Crystal, Symmetry, Method, Remark, E_form [eV/atom]
In3BN2As2, Cm, MS2, doubtful: it includes the strain energy of another functional's geometry, 0.07
FeCoPtAu5, #25, WC, doubtful: it includes the strain energy of another functional's geometry, 0.15